## SnMoSe4 (tin molybdenum selenide) (space group P-6m2), (0001) in-plane biaxial strain of -2%
LDA results
average DOS within approximately ±0.2 eV of the Fermi level: 0.374 states/eV per atom